Simulation summary

Crystal	Symmetry	System	Functional	Remark	Result
HfPtAl	P-62c, #190	-	HSEsol	-	DOS near E_F (about ±0.4 eV) 0.281 states/eV per atom
alpha-Ti	P63/mmc, #194	substitutional rhodium dopant, substituted fraction x = 1/36	PBEsol	-	DOS near E_F (about ±0.4 eV) 1.310 states/eV per atom
FePdP	P4/nmm, #129	antimony dopant on a phosphorus site, substituted fraction x = 1/8	r2SCAN	doubtful: the cells may be in different spin or electronic states, so their differences needn't come from the stated change	DOS near E_F (about ±0.4 eV) 0.541 states/eV per atom
Ti2WCo9	R3m, #160	neutral titanium-on-cobalt antisite (site 1 of 3), 36 atoms per supercell	MS-PBEl	-	DOS near E_F (about ±0.4 eV) 0.831 states/eV per atom
Y4AsPSe2	P2/m, #10	-	r2SCAN+SOC	-	DOS near E_F (about ±0.4 eV) 0.312 states/eV per atom
Hf2Si	I4/mcm	Sc substituting for Hf, 1 in 16	r2SCAN	-	DOS near E_F (about ±0.4 eV) 0.467 states/eV per atom
NiCo2Te4	I41/amd, #141	neutral nickel-on-cobalt antisite, 28 atoms per supercell	revTPSS	-	DOS near E_F (about ±0.4 eV) 0.425 states/eV per atom
HfIrGa5	P4/mmm, #123	germanium dopant on a gallium site (12-fold site), x_Ge = 20%	rVV10	-	DOS near E_F (about ±0.4 eV) 0.361 states/eV per atom
LiFe2P2	Fmmm, #69	-	LDA	-	DOS near E_F (about ±0.4 eV) 0.630 states/eV per atom
Sc4SiSe3	I4/mmm	-	MS-PBEl	-	DOS near E_F (about ±0.4 eV) 0.377 states/eV per atom
LiYbCu2P2	P-3m1	-	PBEsol	-	DOS near E_F (about ±0.4 eV) 1.859 states/eV per atom
Ag3Cu2Al5	Cm, #8	-	r2SCAN	-	DOS near E_F (about ±0.4 eV) 0.249 states/eV per atom
RhNbSe2Te2	Pm, #6	chlorine dopant on a selenium site (next to 2 Nb and 1 Rh), substituted fraction x = 1/8	LDA	-	DOS near E_F (about ±0.4 eV) 0.343 states/eV per atom
ZrNi4Ga	F-43m, #216	-	MS0	-	DOS near E_F (about ±0.4 eV) 0.718 states/eV per atom
PtPd4Ag4	I4/mmm	-	r2SCAN	-	DOS near E_F (about ±0.4 eV) 0.587 states/eV per atom
CoPdNi10	Imm2, #44	-	PBEsol	-	DOS near E_F (about ±0.4 eV) 1.513 states/eV per atom; spin polarisation near the Fermi level -68.83 %; largest atomic spin magnetic moment 1.807 μB
ScMn3Ni8	P3m1, #156	cobalt dopant on a nickel site (site 1 of 4), substituted fraction x = 1/24	optPBE-vdW	-	DOS near E_F (about ±0.4 eV) 0.912 states/eV per atom; spin polarisation near the Fermi level -36.95 %; total magnetic moment per cell 44.23 μB; largest atomic spin magnetic moment 3.619 μB
Mg2IrAl3	R-3m, #166	-	r2SCAN	-	DOS near E_F (about ±0.4 eV) 0.349 states/eV per atom
NbMo2SSe5	Cm, #8	-	r2SCAN+D3(BJ)	-	DOS near E_F (about ±0.4 eV) 0.340 states/eV per atom
NbO	Pm-3m, #221	silicon dopant on a niobium site, substituted fraction x = 1/12	TM	-	DOS near E_F (about ±0.4 eV) 0.362 states/eV per atom
LaPt2Ga	Pnma, #62	aluminum dopant on a platinum site (5-fold site), substituted fraction x = 1/16	r2SCAN	-	DOS near E_F (about ±0.4 eV) 0.518 states/eV per atom
CuAl7	P4/mmm, #123	cobalt dopant on a copper site, substituted fraction x = 1/4	PBEsol	-	DOS near E_F (about ±0.4 eV) 0.383 states/eV per atom
Ti2Ga	Cmcm, #63	hafnium dopant on a titanium site (next to 6 Ga and 6 Ti), x_Hf = 12.5%	LDA (VWN)	-	DOS near E_F (about ±0.4 eV) 1.052 states/eV per atom
KBa3Nb4O12	P4/mmm, #123	neutral niobium self-interstitial, 40 atoms per supercell	PBEsol	-	DOS near E_F (about ±0.4 eV) 0.283 states/eV per atom